First-principles data

BEEF-vdW predicts that the (010) facet of orthorhombic MgNi5P2 [Immm] (15.9 Å film) has a work function of 4.3 eV.
mBEEF predicts that the As_Si defect (site 4 of 7) in orthorhombic SnSi7 [Pmm2] (1 in 28) (remark: doubtful: it includes the strain energy of another functional's geometry) has a substitution energy of 0.5 eV.